First-principles data

[ωB97M-V//ωB97X-D3(BJ)] gas-phase ion-pair formation e⁻ + PdH(acac) → Pd(acac)⁺ + H⁻ + e⁻, acac: acetylacetonato (remark: not checked against measurements): thermodynamic energy threshold E_thr at 0 K = 9.06 eV
[B2GP-PLYP-D3(BJ)//ωB97X-D3(BJ)] dissociative attachment process e + CrOF2 → O + CrF2⁻ in the gas phase (remark: not checked against measurements; spin-contaminated): thermodynamic energy threshold E_thr at 0 K = 3.01 eV
[CCSD(T)//ωB97X-D3(BJ)] the gas-phase dissociative electron attachment e⁻ + NiOCl → NiO⁻ + Cl (remark: not checked against measurements; some of this molecule's thresholds have a large triples correction; a ground state's spin is unsure): thermodynamic energy threshold E_thr at 0 K = 2.12 eV
[B2GP-PLYP-D3(BJ)//ωB97X-D3(BJ)] gas-phase dissociative electron attachment e⁻ + HfCl3(NHtBu) → HfCl3⁻ + NHtBu (remark: not checked against measurements): thermodynamic energy threshold E_thr at 0 K = 3.33 eV
[r2SCAN-D4//ωB97X-D3(BJ)] gas-phase dissociative ionization e⁻ + ZrCl3(dmp) → ZrCl3 + dmp⁺ (rearranged) + 2 e⁻, dmp: 3-dimethylaminopropyl (remark: not checked against measurements): thermodynamic energy threshold E_thr at 0 K = 8.64 eV
[PBE0-D3(BJ)//ωB97X-D3(BJ)] C2H5 + Br⁺ + 2e⁻ channel in the electron ionization of gas-phase C2H5Br, parent molecule: bromoethane: thermodynamic energy threshold E_thr at 0 K = 14.68 eV
[B2GP-PLYP-D3(BJ)//ωB97X-D3(BJ)] gas-phase dissociative electron attachment e⁻ + Ga(allyl)3 → Ga(allyl)2 + allyl⁻ (remark: not checked against measurements): thermodynamic energy threshold E_thr at 0 K = 2.01 eV
[ωB97M-V//ωB97X-D3(BJ)] gas-phase dissociative ionization e⁻ + SiH3(NMe2) → SiH2(NMe2)⁺ + H + 2 e⁻ (remark: not checked against measurements): thermodynamic energy threshold E_thr at 0 K = 9.98 eV
[ωB97M-V//ωB97X-D3(BJ)] the gas-phase dissociative ionization e⁻ + MnI(CO)3 → MnI(CO)2⁺ + CO + 2 e⁻ (remark: not checked against measurements; far from the other functionals; a ground state's spin is unsure): thermodynamic energy threshold E_thr at 0 K = 7.43 eV
[PBE0-D3(BJ)//ωB97X-D3(BJ)] gas-phase dissociative ionization e⁻ + HfCl3(NEt2) → HfCl2(NEt2) + Cl⁺ + 2 e⁻ (remark: not checked against measurements): thermodynamic energy threshold E_thr at 0 K = 18.24 eV
[r2SCAN-D4//ωB97X-D3(BJ)] gas-phase ion-pair formation e⁻ + Ni(acac)2 → Ni(acac)⁺ + acac⁻ + e⁻, acac: acetylacetonato (remark: not checked against measurements; a ground state's spin is unsure): thermodynamic energy threshold E_thr at 0 K = 8.50 eV
[PBE0-D3(BJ)//ωB97X-D3(BJ)] gas-phase dissociative ionization e⁻ + SnMe(NH2) → SnMe⁺ + NH2 + 2 e⁻ (remark: not checked against measurements): thermodynamic energy threshold E_thr at 0 K = 9.93 eV
[r2SCAN-D4//ωB97X-D3(BJ)] gas-phase dissociative ionization e⁻ + ZnH(OSiMe3) → Zn(OSiMe3)⁺ (rearranged) + H + 2 e⁻ (remark: not checked against measurements): thermodynamic energy threshold E_thr at 0 K = 9.56 eV
[ωB97M-V//ωB97X-D3(BJ)] PdO⁻ formation through loss of neutral OH in DEA to gaseous PdO(OH) (remark: not checked against measurements): thermodynamic energy threshold E_thr at 0 K = 1.12 eV
[CCSD(T)//ωB97X-D3(BJ)] reaction CClBrI(g) + e⁻ → CClBr⁺(g) + I⁻(g) + e⁻ (remark: not checked against measurements): thermodynamic energy threshold E_thr at 0 K = 7.67 eV
[B2GP-PLYP-D3(BJ)//ωB97X-D3(BJ)] TiCl + H⁺ + 2e⁻ channel in the electron ionization of gas-phase TiHCl (remark: not checked against measurements): thermodynamic energy threshold E_thr at 0 K = 16.32 eV